Simulation summary

formula & case & theory & remark & log10 of net reaction events per site per second at 150 °C, disregarding competing reactions & log10 of net reaction events per site per second at 250 °C, disregarding competing reactions & log10 of net reaction events per site per second at 350 °C, disregarding competing reactions \\
\hline
bare Ru(0001) surface & reaction [C4H7O]* + Ru(dmbd)(CO)3 → [C4H7O]Ru(dmbd)(CO)2* + CO (Ru(dmbd)(CO)3 = tricarbonyl(2,3-dimethylbutadiene)ruthenium) at a full inhibitor layer of butanal (bound by butanal → C4H7O* + ½ H2; 3.8 per nm²), 1.57 nm² cell, gas at 10 Pa & transition-state theory on rev-vdW-DF2//r2SCAN+rVV10 & not checked against measurements; a spectator ligand has slipped on or left its metal; from a constrained structure, not a true saddle; the constraint may raise the top; the products lie above the transition state; with estimated vibrations & -29.5 & -24.0 & -20.3 \\
bare Mo(110) surface & reaction MoO2(acac)2 → C10H13MoO6* + H* (by C-H scission; MoO2(acac)2 = bis(acetylacetonato)dioxomolybdenum) at a full inhibitor layer of bis(dimethylamino)dimethylsilane (bound by SiMe2(NMe2)2 → SiC6H17N2* + ½ H2; 2.0 per nm²), 1.54 nm² cell, gas at 10 Pa & transition-state theory on optB88-vdW//r2SCAN+rVV10 & not checked against measurements; a product has no bond to the surface, and might desorb; assumes that the H is carried off; the adsorbed precursor is ionized, so this holds only at about one per cell; the inhibitors move aside, over an unknown barrier; with estimated vibrations & -0.3 & -0.7 & -1.4 \\